First-principles data

Task: estimate the r2SCAN meta-GGA result for Th at the Σ9 (221)[1-10] symmetric tilt grain boundary in fcc Ir (substituting on the most open Ir site, one solute atom per 0.89 nm²) (remark: this method missed its lab check).
Answer: dopant or impurity segregation energy, bulk Ir substitutional site as zero (negative if trapped) -2.37 eV